Computed values

LaAlO [P4/nmm]
functional: GGA-PBEsol
V/N: 21.9 Å3/atom

C4H4TlI3N2 [P-1], at 4 GPa
functional: rVV10
computed smallest direct gap: 0.880 eV

Zr2VS4Te2 [Cm]
functional: r2SCAN+SOC
density of states within about 0.2 eV of the Fermi energy: 0.391 states/eV per atom
largest local magnetic moment (spin contribution): 1.513 Bohr magnetons
max. abs. orbital moment on a single atom: 0.021 Bohr magnetons

V6NiGa [Pm-3]
functional: r²SCAN
E_form: -0.19 eV atom⁻¹

BeNaAgSiSe4 [C2]
functional: SOGGA
remark: doubtful: it includes the strain energy of another functional's geometry
total energy with respect to the I-4 configuration with 100% unlike-atom pairs: 30.10 meV atom⁻¹

ZrV3 [P4/nmm]
functional: MS1
density of states within about 0.2 eV of the Fermi energy: 1.479 states/eV per atom

Zr2NbSb [P4/mmm]
functional: PET-OMat-S (machine-learned potential)
E_form: -0.38 eV atom⁻¹

AgSb2BiSe6, sheet
functional: GGA-PBEsol
me*: 0.10 m_0

Cs2GeCl5Br [I4mm]
functional: r²SCAN
remark: doubtful
directional harmonic mean hole mass ⟨1/mh*⟩⁻¹: 1.544 m_0

ZrGeSiN4 [Imma], biaxially strained by +1% in the (001) plane, cell otherwise fixed
functional: GGA-PBEsol
total energy per atom referenced to zero strain: 3.595 meV atom⁻¹
average in-plane stress (tensile positive): 5.393 GPa

Ti2W5 [C2/m], +0.8% uniaxial strain parallel to [010]
functional: r²SCAN
lattice parameter a: 10.01 Å
lattice parameter b: 3.199 Å
length of lattice vector c: 7.084 Å
volumetric mass density: 15.01 g/cm^3
nearest-neighbor distance averaged over all atoms: 2.715 Å
distance from titanium to the closest atom in its first coordination shell: 2.747 Å

AuSnSb [F-43m]
functional: PET-OMAD-S (machine-learned potential)
single-crystal elastic constant C11: 97.43 GPa
single-crystal elastic constant C12: 71.36 GPa
single-crystal elastic constant C44: 0.05 GPa

W2S3Te, isolated sheet
functional: r²SCAN
directional harmonic mean hole mass ⟨1/mh*⟩⁻¹: 2.540 m_0

Ba2ZnAl [Imm2]
functional: HSE
mean magnitude of the group velocity on the Fermi surface: 4.448 10⁵ m/s

SbGaS2Se [Cmc21]
functional: TASK
median optical transition energy E_med: 5.224 eV

SrCo2SiGe [I4mm], lattice fixed to that of SrRh2SiGe
functional: LDA
magnetization M: 0.11 Bohr magnetons per atom

MoCoGaC [P-6m2]
functional: HISS
computed VBM–CBM gap: 0.00 eV

Ir5CuAl4 [P4/mmm]
functional: SCAN
density of states within about 0.2 eV of the Fermi energy: 0.257 states/eV per atom

PdAl2 [Fm-3m], P = 8 GPa
functional: HISS+SOC
density of states within about 0.2 eV of the Fermi energy: 0.304 states/eV per atom
mean magnitude of the group velocity on the Fermi surface: 13.07 10⁵ m/s

ZrPo [P63/mmc], +1.5% uniaxial strain along [1-100], other dimensions held
functional: HSE
density of states within about 0.2 eV of the Fermi energy: 0.277 states/eV per atom
total energy per atom referenced to zero strain: 1.899 meV atom⁻¹
σ_uniaxial (tensile > 0): 1.661 GPa

Sr2UCdO6 [Fm-3m]
functional: r²SCAN
E_form: -2.84 eV atom⁻¹

TaIr3 [I4/mmm]
functional: GGA-PBEsol
single-crystal elastic constant C33: 575.2 GPa
single-crystal elastic constant C44: 255.3 GPa
VRH Poisson's ratio: 0.248
aggregate compressional wave velocity VP: 5.449 km/s
transverse acoustic velocity vT in polycrystalline form: 3.155 km/s
elastic-constant Debye temperature TD: 425.7 K

chalcopyrite CdGeAs2 [I-42d]
functional: PET-MAD-S 1.6 (machine-learned potential)
polycrystalline shear modulus in the Voigt-Reuss-Hill approximation: 29.64 GPa
modulus of elasticity (Hill average): 76.61 GPa
single-crystal elastic constant C11: 91.61 GPa
single-crystal elastic constant C12: 49.65 GPa
single-crystal elastic constant C13: 48.32 GPa
single-crystal elastic constant C33: 78.90 GPa
lab value: shear modulus = 28 GPa, Young's modulus = 74 GPa, C11 = 98 GPa (single crystal), C12 = 59.6 GPa (chalcopyrite, single crystal, 290 K, ultrasonic wave velocity), C13 = 59.6 GPa (single crystal), C33 = 83.4 GPa (tetragonal, single crystal, 298 K)

SrCu3InS4 [Ama2]
functional: PET-OMat-S (machine-learned potential)
E_form: -0.72 eV atom⁻¹

Cu4SnO5 [I4/m]
functional: MS2
density of states within about 0.2 eV of the Fermi energy: 0.504 states/eV per atom

Co7GeSi6 [P4/mmm]
functional: SevenNet-0 (machine-learned potential)
remark: without LO-TO splitting
ω_max(Γ): 363 1/cm

PbGeAs2 [I-42d], lattice fixed to that of CdGeAs2
functional: r²SCAN
density of states within about 0.2 eV of the Fermi energy: 0.338 states/eV per atom

trifluoroiodomethane [Cmc21], +0.75% equibiaxial strain in (010)
functional: HSE06+BSE
binding energy Eb of the lowest-energy direct exciton: 2.502 eV
lowest optically allowed excitonic transition energy: 3.787 eV

LuScTa2O8 [P2], +1.5% equibiaxial strain in (100)
functional: r²SCAN
lattice parameter a: 4.843 Å
lattice parameter b: 5.797 Å
length of lattice vector c: 5.258 Å
volumetric mass density: 7.992 g/cm^3
nearest-neighbor distance averaged over all atoms: 1.971 Å
distance from scandium to the closest atom in its first coordination shell: 2.114 Å

Ti2MnFe [P4/mmm], P4/mmm configuration, 67% heteroatomic pairs
functional: PBEsol+DMFT
largest screened d-shell local moment in the paramagnetic phase: 0.388 Bohr magnetons
highest instantaneous on-site magnetic moment of the d electrons: 1.904 Bohr magnetons
quasiparticle mass enhancement: 1.377

MoAlGe [I4mm]
functional: GGA-PBEsol
density of states within about 0.2 eV of the Fermi energy: 0.647 states/eV per atom
mean magnitude of the group velocity on the Fermi surface: 2.930 10⁵ m/s

Lu3Pb7 [Cmmm]
functional: PET-OMat-S (machine-learned potential)
V/N: 28.4 Å3/atom